With a search for surface states (r²SCAN), we obtain for CuRhS4Sn (Imma, #74) (remark: may differ on a face or cut of like energy) a calculated part of the gap that surface states fill of 0.87 eV.
With a search for surface states (r²SCAN), we obtain for B4C (Cm) (face: (0 1 0), atoms: as cut) a calculated part of the gap that surface states fill of 3.05 eV, a calculated reach of filled surface states into the gap of 0.81 eV and a calculated reach of empty surface states into the gap of 2.25 eV.
Calculations on CdCu2GeS2Te2 (Fmm2, #42) with a search for surface states (r²SCAN+rVV10) (remark: may differ on a face or cut of like energy; a narrow gap among heavy atoms, without spin-orbit coupling) yield a calculated part of the gap that surface states fill of 0.00 eV, a calculated reach of filled surface states into the gap of 0.00 eV and a calculated reach of empty surface states into the gap of 0.00 eV.
Calculations on cubic Ag2MoO4 (face: (1 1 0)) with a search for surface states (r²SCAN) yield a calculated part of the gap that surface states fill of 0.29 eV, a calculated reach of filled surface states into the gap of 0.18 eV and a calculated reach of empty surface states into the gap of 0.11 eV.
With a search for surface states (r²SCAN), we obtain for O4SnTi (I4_1md, #109) a calculated part of the gap that surface states fill of 0.31 eV, a calculated reach of filled surface states into the gap of 0.00 eV and a calculated reach of empty surface states into the gap of 0.31 eV.
Calculations on O6SnTi2 (P4_2/mnm, #136) with a search for surface states (r²SCAN) yield a calculated part of the gap that surface states fill of 0.06 eV, a calculated reach of filled surface states into the gap of 0.00 eV and a calculated reach of empty surface states into the gap of 0.06 eV.
Calculations on stannite-type Ag2S4SnZn (face: (1 0 2)) with a search for surface states (r²SCAN) yield a calculated part of the gap that surface states fill of 0.10 eV, a calculated reach of filled surface states into the gap of 0.10 eV and a calculated reach of empty surface states into the gap of 0.00 eV.
Calculations on rhombohedral Al4C3 (face: (1 1 0)) with a search for surface states (r²SCAN) yield a calculated part of the gap that surface states fill of 0.45 eV, a calculated reach of filled surface states into the gap of 0.00 eV and a calculated reach of empty surface states into the gap of 0.45 eV.